Calculated properties

Formula  Case  Functional  Remark  Result
α-cristobalite SiO2(101) surface with 4.9 single silanols/nm²  etch step (*O)2SiF2 + FNO(g) → (*O)SiF3 + *ONO (FNO breaking the Si-O back bond; once the site has reacted with 1 HF), 1.63 nm² surface cell  rev-vdW-DF2//r2SCAN+rVV10  r2SCAN+rVV10 missed its lab check on barriers; a lower path may exist  activation energy from the adsorbed state 0.66 eV; barrier height relative to the separated reactants 0.18 eV; ΔE‡_rev 0.33 eV
H-terminated Si(111)  reaction GeH4(g) + H* → GeH3* + H2(g) (exchange with a surface group; the molecule's Ge atom gives one of its own H atoms to the leaving group, and takes the surface's) at a surface Si atom, 1.15 nm² surface cell  HSE06-D3(BJ)//r2SCAN+rVV10  not checked against measurements; the saddle covers only part of the step  activation energy from the adsorbed state 2.16 eV; transition state energy with respect to the isolated reactants 1.94 eV; barrier for the back reaction of the adsorbed products 2.43 eV; overall barrier height, largest energy difference between any state and a later, higher one, counting desorption 2.16 eV